DFT results

We ran r²SCAN on HSE06 geometries on the W interstitial (W<sub>i</sub>) in hexagonal gallium nitride (charge +3, spin 1/2, about Cs symmetry, nucleus: Ga with 4 N at 1.91 to 2.02 Å, 2.91 Å from the atom with the most spin) (remark: the isotropic part lacks core polarization; in a test radical the isotropic part was over 25% off the all-electron value) and found that its isotropic hf interaction constant a of ⁶⁹Ga is 21.3 MHz and its ⁶⁹Ga anisotropic hyperfine parameter b (A∥ = a + 2b) is 0.65 MHz.
We ran PBEsol on HSE06 geometries on a Cr-on-Ga substitution (Cr<sub>Ga</sub>) in beta-gallium oxide (charge 0, spin 3/2, on the Ga site with 6 O at a mean 2.00 Å, about Cs symmetry, nucleus: Ga with 4 O at 1.83 to 1.87 Å, 3.34 Å from the atom with the most spin, mean of 2 alike) (remark: the isotropic part lacks core polarization) and found that its isotropic hf interaction constant a of ⁶⁹Ga is 13.1 MHz and its ⁶⁹Ga anisotropic hyperfine parameter b (A∥ = a + 2b) is 0.82 MHz.